First-principles data

With r²SCAN, we obtain for SrMg3SiN4 (space group I41/a, tetragonal) a shear modulus μ of 81.2 GPa, an elastic modulus of 201 GPa, a Poisson's ratio (μ) of 0.24, a ρ of 3.62 g/cc, a bulk modulus of elasticity of 129 GPa and a universal elastic anisotropy (AU) of 0.09.